Computed values

Task: estimate the ωB97M-V//ωB97X-D3(BJ) result for gaseous TiClBr2⁻ (triplet, anion of: dibromochlorotitanium) (remark: the singlet is spin-contaminated, so the true gap is probably about twice this).
Answer: S–T gap E_singlet − E_triplet (without ZPVE) 0.30 eV